Simulation summary

[r²SCAN] Sn occupying Ti sites at the (131) twin plane in C54 TiSi2, 2.74 solutes/nm², a < b < c setting (remark: the solute changed the boundary's structure): shortest Sn-Si distance = 2.61 Å, shortest Sn-Ti distance = 2.96 Å, Bader charge of the Sn solute = 0.12 e, expansion normal to the boundary, relative to the clean one = 0.20 Å